bare Mo(110) surface, ordered monolayer of the carboxylic acid C13H26O2 (R-COOH → RCOO* + ½ H2, R = dodecyl) by BEEF-vdW on rev-vdW-DF2 geometries (remark: this kind of calculation missed its lab check; at one density or more, a carboxylate has bent over, and binds through its carbon too) → packing density with the lowest energy per molecule (out of 3.58, 4.09 and 4.77) 3.58 molecules/nm²
bare Cu(111) surface, ordered monolayer of the alcohol C18H38O (R-OH → RO* + ½ H2, R = octadecyl) by BEEF-vdW on rev-vdW-DF2 geometries (remark: this kind of calculation missed its lab check) → packing density with the lowest energy per molecule (out of 3.64, 4.55 and 5.21) 3.64 molecules/nm²
bare m-WO₃(001) surface, ordered monolayer of the carboxylic acid C7H6O2 (R-COOH → RCOO* + H*, R = phenyl, H* on a surface anion) by BEEF-vdW on rev-vdW-DF2 geometries (remark: this kind of calculation missed its lab check; at one density or more, protons moved, so the layer isn't quite the equation's product) → packing density with the lowest energy per molecule (out of 1.84 and 3.69) 3.69 molecules/nm²
unmodified TiN (100) surface, ordered monolayer of the phosphonic acid C12H27O3P (R-PO(OH)2 → RPO3H* + ½ H2, R = dodecyl) by optB88-vdW on rev-vdW-DF2 geometries (remark: this kind of calculation missed its lab check) → packing density with the lowest energy per molecule (out of 3.2, 3.74 and 4.48) 4.48 molecules/nm²
bare m-HfO₂(001) surface, ordered monolayer of the amine C8H19N (R-NH2 → RNH2*, R = octyl) by optB88-vdW on rev-vdW-DF2 geometries (remark: this kind of calculation missed its lab check; at one density or more, includes a rearrangement of the surface) → packing density with the lowest energy per molecule (out of 2.53 and 3.79) 2.53 molecules/nm²
unmodified Cu₂O (111) surface, ordered monolayer of the amine C12H27N (R-NH2 → RNH2*, R = dodecyl) by optB88-vdW on rev-vdW-DF2 geometries (remark: this kind of calculation missed its lab check; a non-stoichiometric surface may be more stable; at one density or more, not every molecule is bonded to the surface; at one density or more, includes a rearrangement of the surface) → packing density with the lowest energy per molecule (out of 3.23 and 4.84) 3.23 molecules/nm²
clean α-Al₂O₃(0001) surface, ordered monolayer of the carboxylic acid C19H38O2 (R-COOH → RCOO* + H*, R = octadecyl, H* on a surface anion) by rev-vdW-DF2 (remark: this kind of calculation missed its lab check; at one density or more, a surface atom has sunk, which raises the work function, and another form may be as low) → packing density with the lowest energy per molecule (out of 2.56, 3.41 and 5.11) 3.41 molecules/nm²
bare W(110) surface, ordered monolayer of the thiol C10H5F17S (R-SH → RS* + ½ H2, R = 1H,1H,2H,2H-perfluorodecyl) by BEEF-vdW on rev-vdW-DF2 geometries (remark: this kind of calculation missed its lab check) → packing density with the lowest energy per molecule (out of 2.36, 2.83 and 3.54) 2.36 molecules/nm²
bare anatase TiO2(101), ordered monolayer of the amine C12H27N (R-NH2 → RNH2*, R = dodecyl) by BEEF-vdW on rev-vdW-DF2 geometries (remark: this kind of calculation missed its lab check) → packing density with the lowest energy per molecule (out of 2.58, 3.45 and 5.17) 2.58 molecules/nm²
bare Ru(0001) surface, ordered monolayer of the phosphonic acid C10H6F17O3P (R-PO(OH)2 → RPO3* + H2, R = 1H,1H,2H,2H-perfluorodecyl) by r²SCAN+rVV10 on rev-vdW-DF2 geometries (remark: this kind of calculation missed its lab check) → packing density with the lowest energy per molecule (out of 2.27, 2.65 and 3.17) 3.17 molecules/nm²
bare m-ZrO₂(1̄11) surface, ordered monolayer of the amine C4H11N (R-NH2 → RNH2*, R = butyl) by optB88-vdW on rev-vdW-DF2 geometries (remark: this kind of calculation missed its lab check) → packing density with the lowest energy per molecule (out of 2.25 and 4.51) 2.25 molecules/nm²
α-quartz SiO2(0001) with 9.7 geminal silanols per nm², ordered monolayer of the silanetriol C12H12O3Si (O-H* + R-Si(OH)3 → O-Si(OH)2R* + H2O, R = biphenyl-4-yl) by BEEF-vdW on rev-vdW-DF2 geometries (remark: this kind of calculation missed its lab check; the silanes aren't cross-linked; at one density or more, includes a rearrangement of the surface) → packing density with the lowest energy per molecule (out of 3.25 and 4.87) 3.25 molecules/nm²